First-principles data

formula  case  theory  C Bader charge (ground state) [e]  QTAIM charge of C in the presence of the core hole, including the hole's charge [e]  adsorbate's uptake of Bader electrons in response to core ionisation (overstates the charge transfer)
(110) surface of molybdenum with a 2×1 superstructure of oxygen in threefold hollows at half-monolayer coverage  C atom (bonded to 2 C and N) of intact adsorbed aniline, at a coverage of 0.89/nm²  r2SCAN on r2SCAN+rVV10 geometries  0.16  -0.89  0.57